DFT results

According to DFT-LDA, a neutral P-on-Ge antisite (P$_\text{Ge}$) in PbGeP$_{2}$O$_{8}$ (C2/c, #15) (calculated in a cell of 48 atoms) has a M$_{tot}$ per cell of 1 μ_B and a highest spin magnetic moment among all atomic sites of 0.358 μ_B. According to rVV10, a neutral Cl vacancy (V$_\text{Cl}$) (1-fold site) in MnCl$_{4}$ (P2/c, #13) (calculated in a cell of 30 atoms) has a M$_{tot}$ per cell of 19 μ_B and a highest spin magnetic moment among all atomic sites of 3.413 μ_B. According to DFT-LDA, a Ge dopant on a P site (Ge$_\text{P}$) in LiZnPO$_{4}$ (I-4, #82) (1 of 5 replaced) has a M$_{tot}$ per cell of 1 μ_B and a highest spin magnetic moment among all atomic sites of 0.179 μ_B. At the GGA-PBEsol level, a neutral Sr vacancy in Sr2CrTaO6 (I4/m) (30-atom cell) (remark: not the ground state) shows a M$_{tot}$ per cell of 7 μ_B and a highest spin magnetic moment among all atomic sites of 1.979 μ_B. According to r²SCAN+D3(BJ), Te substituting for I in MgH4O2I2 (C2/m) (1 in 6) has a M$_{tot}$ per cell of 1 μ_B and a highest spin magnetic moment among all atomic sites of 0.396 μ_B. According to HSE, a Re dopant on an Al site (Re$_\text{Al}$) in WAlO$_{4}$ (C2/m, #12) (1 of 8 replaced) (remark: doubtful) has a M$_{tot}$ per cell of 2 μ_B. At the r²SCAN level, a Sn dopant on a Zn site (Sn$_\text{Zn}$) in stannite Cu$_{2}$ZnSiTe$_{4}$ (I-42m, #121) (1 of 4 replaced) (remark: doubtful) shows a M$_{tot}$ per cell of 0.222 μ_B and a highest spin magnetic moment among all atomic sites of 0.030 μ_B. According to GGA-PBEsol, a Mg dopant on a W site (Mg$_\text{W}$) (site 1 of 2) in monoclinic WO$_{3}$ (P2$_{1}$/c, #14) (1 of 8 replaced) (remark: doubtful: the moment doesn't fit the electron count, so bands are partly filled on this k-mesh) has a M$_{tot}$ per cell of 3.333 μ_B and a highest spin magnetic moment among all atomic sites of 0.696 μ_B. At the HSE level, Rh substituting for V (site 1 of 3) in Ba5V5O14 (P-3m1) (1 in 5) shows a M$_{tot}$ per cell of 5 μ_B and a highest spin magnetic moment among all atomic sites of 1.815 μ_B. At the HISS level, a Sc dopant on a Hf site (Sc$_\text{Hf}$) in HfMoFe$_{4}$ (F-43m, #216) (1 of 4 replaced) (remark: doubtful) shows a M$_{tot}$ per cell of 39.09 μ_B. According to r²SCAN+SOC, a N dopant on an O site (N$_\text{O}$) in Mg$_{2}$HfO$_{4}$ (Fd-3m, #227) (12.5% N doping) has a M$_{tot}$ per cell of 0.999 μ_B, a highest spin magnetic moment among all atomic sites of 0.556 μ_B and a largest absolute orbital contribution to an atom's magnetic moment of 0.026 μ_B. According to GGA-PBEsol, a Se dopant on a Br site (Se$_\text{Br}$) (site 2 of 3) in CsRbLi$_{2}$Br$_{4}$ (Amm2, #38) (1 of 16 replaced) has a M$_{tot}$ per cell of 1 μ_B and a highest spin magnetic moment among all atomic sites of 0.591 μ_B. At the DFT-LDA level, In substituting for Si in SiBiSe3 (R-3) (1 in 6) (remark: doubtful) shows a M$_{tot}$ per cell of 0.006 μ_B and a highest spin magnetic moment among all atomic sites of 0.001 μ_B. According to GGA-PBEsol, a neutral Cl vacancy (V$_\text{Cl}$) in Rb$_{2}$GeClBr$_{3}$ (Immm, #71) (calculated in a cell of 35 atoms) (remark: doubtful) has a M$_{tot}$ per cell of 0.333 μ_B and a highest spin magnetic moment among all atomic sites of 0.025 μ_B. At the r²SCAN+D3(BJ) level, a neutral Al-on-N antisite (Al$_\text{N}$) (site 2 of 4) in Y$_{6}$ScAlN$_{8}$ (R-3m, #166) (calculated in a cell of 48 atoms) (remark: doubtful: the moment doesn't fit the electron count, so bands are partly filled on this k-mesh) shows a M$_{tot}$ per cell of 1.742 μ_B and a highest spin magnetic moment among all atomic sites of 0.431 μ_B. According to r²SCAN+D3(BJ), As substituting for Se (site 3 of 3) in In4Se3S (P63mc) (1 in 18) (remark: doubtful) has a M$_{tot}$ per cell of 0.125 μ_B and a highest spin magnetic moment among all atomic sites of 0.041 μ_B.